Simulation summary

formula; symmetry; system; theory; remark; result
BeO(11-20)/Ge(100); -; -; r2SCAN+rVV10 with HSE06 band edges; -; "VBO (BeO relative to Ge) -4.59 eV; CBO (BeO relative to Ge) 4.34 eV"
monoclinic ordered In0.8Ga0.2N; P21; -; r2SCAN, without spin-orbit coupling, at 300 K; -; "electron DOS mass 0.04 m_e; valence-band DOS effective mass 2.49 m_e"
ZrOS(110)/InP(110); -; -; r2SCAN+rVV10 with HSE06 band edges; -; "VBO (ZrOS relative to InP) -1.65 eV; CBO (ZrOS relative to InP) 0.455 eV"
Fm-3m Au(111) on P-3m1 CaMg2As2(0001); -; -; r2SCAN+rVV10; this method failed a lab check: work of separation; W_sep 1.39 J m-2
MgTe(10-10)/BaS(100); -; -; r2SCAN+rVV10 with HSE06 band edges; -; "VBO (MgTe relative to BaS) 0.649 eV; CBO (MgTe relative to BaS) 0.696 eV"
ZnTe(110)/InGaSb2(112) [zincblende (110)] interface; -; -; r2SCAN+rVV10; -; "W_sep 0.984 J m-2; minimum distance across the interface d_min 2.61 angstrom; interfacial dipole energy 0.129 eV"
β-Al0.5In0.25Ga1.25O3/β-AlGaO3 interface (substrate: β-Ga2O3(−201)); -; -; a dielectric-dependent hybrid + SOC; this method failed a lab check: barrier for holes; VBO (β-Al0.5In0.25Ga1.25O3 relative to β-AlGaO3) 0.349 eV
W6RuC7; P-6m2; -; PBEsol; -; magnetization M 0.00 μ_B/atom
Pt(100)/WN(10-12) interface, lattice match 3; -; -; r2SCAN+rVV10; -; "W_sep 5.90 J m-2; minimum distance across the interface d_min 2.65 angstrom; work function difference (Pt minus WN) 1.41 eV"
MoP(10-11) on a BaTe3(100) substrate; -; -; r2SCAN+rVV10 with HSE06 band edges; this method failed a lab check: a barrier's change between two metals on one substrate; "n-type SBH 0.518 eV; p-type SBH 0.864 eV"
TiN(100)/cubic NbN(100) interface, lattice match 2; -; -; r2SCAN+rVV10; -; "W_sep 1.26 J m-2; minimum distance across the interface d_min 2.41 angstrom; work function difference (TiN minus NbN) -0.0240 eV"
W(110) on top of baddeleyite-structured ZrO2(001); -; -; r2SCAN+rVV10; this method failed a lab check: a work of adhesion's change between two substrates; "W_sep 2.28 J m-2; W_ad (capped at 2γ_metal) 2.28 J m-2; angle of contact 115 deg"
Ir(001) on top of Hf-terminated SrHfO3(101); -; -; r2SCAN+rVV10; -; equilibrium interfacial distance d_0 2.09 angstrom
TbMg(110)/CoSi2(110) interface; -; -; r2SCAN+rVV10; -; "W_sep 3.85 J m-2; minimum distance across the interface d_min 2.67 angstrom; work function difference (TbMg minus CoSi2) -1.30 eV"
YNi2Si2; I4/mmm; -; r2SCAN; -; E_form -0.87 eV atom⁻¹
WN(10-12) on a SrTiO3(100) substrate; -; -; r2SCAN+rVV10 with HSE06 band edges; this method failed a lab check: a barrier's change between two metals on one substrate; "n-type SBH 0.362 eV; p-type SBH 2.97 eV"
NaF(100)/PdS(101) interface, lattice match 2; -; -; r2SCAN+rVV10; -; "W_sep 0.384 J m-2; minimum distance across the interface d_min 2.17 angstrom; interfacial dipole energy -0.994 eV"
hexagonal ZrTaB4; P6/mmm; partner: Zn(0001); r2SCAN+rVV10; -; work of adhesion to Zn(0001) (r2SCAN+rVV10) 3.16 J m-2
ZrS2(0001)/Gd2O3(110); -; -; r2SCAN+rVV10 with HSE06 band edges; 4f levels left out; "VBO (ZrS2 relative to Gd2O3) -0.152 eV; CBO (ZrS2 relative to Gd2O3) -3.87 eV"
tetragonal YHf2Ga9; P4/mmm; -; r2SCAN; -; compression modulus 94 GPa
CaF2(110)/AlNbO4(20-1) interface; -; -; r2SCAN+rVV10; -; "W_sep 0.404 J m-2; minimum distance across the interface d_min 2.25 angstrom; interfacial dipole energy -1.40 eV"
SrHfO3(010)/AlGaAs2(001) [zincblende (100)] interface, lattice match 2; -; -; r2SCAN+rVV10; -; "W_sep 1.40 J m-2; minimum distance across the interface d_min 1.87 angstrom; interfacial dipole energy -0.670 eV"
KCl(100)/SnS2(0001); -; -; r2SCAN+rVV10 with HSE06 band edges; -; "VBO (KCl relative to SnS2) 0.0874 eV; CBO (KCl relative to SnS2) 4.40 eV"
K2Te(110)/LaScO3(001); -; -; r2SCAN+rVV10 with HSE06 band edges; -; "VBO (K2Te relative to LaScO3) 1.61 eV; CBO (K2Te relative to LaScO3) -1.45 eV"